Calculated properties

| Formula | Space group | Functional | Polycrystalline shear wave velocity [km/s] | Θ_D (elastic) [K] |
|---|---|---|---|---|
| Ag2In2Se3S | C2 | SevenNet-0 (machine-learned potential) | 1.454 | 160.8 |
| tetragonal SrCa2AsBr3 | No. 123 | DFT (LDA) | 2.507 | 268.8 |